Formula, Space group, Case, Theory, Remark, A_iso(²⁰⁹Bi) [MHz], Anisotropic ²⁰⁹Bi hyperfine constant b (A∥ = a + 2b) [MHz]
diamond cubic Si, Fd-3m, "Bi on Si's site next to a vacancy of Si, charge 0, spin 1/2, about Cs symmetry, nucleus: Bi with 3 Si at 2.71 Å, part of the defect, 3.35 Å from the atom with the most spin", PBEsol on HSE06 geometries, the ground state is unsure; may be spin-contaminated; the isotropic part lacks core polarization, 383, 7.79